{"compound": "Ga2BN2P", "space_group": "Imm2", "system": "+2% uniaxial deformation along [001], cell otherwise fixed", "method": "HSE06", "calculated minimum direct energy gap [eV]": 2.258}
{"compound": "InGa2BAs4", "space_group": "Pmm2", "method": "HSE06", "calculated minimum direct energy gap [eV]": 0.808}
{"compound": "β-Si3N4", "system": "-1.5% uniaxial deformation along [11-20]", "method": "PBEsol", "calculated minimum direct energy gap [eV]": 4.355, "experiment": "unstrained Si3N4 (c (cubic), Fd-3m): band gap 4.8 eV"}
{"compound": "CaZn2PCl3", "space_group": "Pm", "method": "evGW0@r²SCAN", "calculated minimum direct energy gap [eV]": 3.742}
{"compound": "MgCd2HgS4", "space_group": "I-42m", "method": "B3LYP+SOC", "calculated minimum direct energy gap [eV]": 2.434}
{"compound": "Y2H2SeS3", "space_group": "Pm", "system": "-1.5% uniaxial deformation along [010]", "method": "vdW-DF3-opt1", "calculated minimum direct energy gap [eV]": 2.011}
{"compound": "MgHg3S2Te2", "space_group": "Pm", "system": "-0.8% biaxial strain in the (001) plane", "method": "HSE06", "calculated minimum direct energy gap [eV]": 0.385}
{"compound": "NaTlSSe", "space_group": "I212121", "method": "GW (G0W0 from HSE06)", "calculated minimum direct energy gap [eV]": 2.279}